## 211 MAX phase AlZr2C
LDA results
density of states within about 0.4 eV of the Fermi level: 0.405 states/eV per atom

## NbSnS2Se2 [P2/m], P substituting for S, 1 in 8
r2SCAN+rVV10 results
density of states within about 0.4 eV of the Fermi level: 0.306 states/eV per atom

## CrVAs2 [Pmc2_1, orthorhombic], P at the As position (next to 2 As, 2 Cr and 4 V), 6.25% P
r²SCAN results
density of states within about 0.4 eV of the Fermi level: 0.739 states/eV per atom

## Ta2N [P-31m, trigonal]
LDA results
density of states within about 0.4 eV of the Fermi level: 0.376 states/eV per atom

## Sc4YN5 [I4/mmm, tetragonal], Cd at the Y position, 1 in 5
PBEsol results
density of states within about 0.4 eV of the Fermi level: 0.117 states/eV per atom

## PtTe2 [P-3m1], neutral Pt interstitial, 27-atom cell
PBE+D3(BJ) results
remark: doubtful: the average over energy may be far from the value at the Fermi level itself, and can even change the other way
density of states within about 0.4 eV of the Fermi level: 0.447 states/eV per atom

## GaIrTh [P31m, trigonal], Ru at the Ir position (next to 3 Ga and 6 Th), 1 in 9
r²SCAN results
density of states within about 0.4 eV of the Fermi level: 0.599 states/eV per atom

## NbTaTiC3 [I4mm, tetragonal]
PBEsol results
density of states within about 0.4 eV of the Fermi level: 0.322 states/eV per atom